Task: estimate the RPBE//rev-vdW-DF2 result for SiH2I adsorbed on Si-terminated MnP-type RhSi(011) (axes b < a < c) precovered with 4.4 CH2CHCH2 per nm² (1.58 nm² cell) (remark: the same calculation in rev-vdW-DF2 missed its lab check on clean surfaces; the layer rearranges into a higher form than its reference, and a lower one may exist).
Answer: energy of formation from SiH₄(g), HI(g) and H₂(g) 0.22 eV and adsorption energy difference from the bare surface (positive if weaker) 1.67 eV